Calculations on the gas-phase reaction Ru(dmamp)2 → Ru(dmamp) + dmamp (dmamp: 1-dimethylamino-2-methyl-2-propoxo) with PBE0-D3(BJ) yield a Ru-O distance to the leaving ligand in the reactant of 1.963 Å, a Ru-N distance to the leaving ligand in the reactant of 2.124 Å, a total Wiberg-Mayer bond order to the leaving ligand of 0.98, a Bader charge on the leaving ligand in the reactant of -0.52 e and an electronic dissociation energy to unrelaxed fragments of 551 kJ/mol.